Mg4STe3 in Pmm2
functional: LDA
calculated band gap Eg: 1.7 eV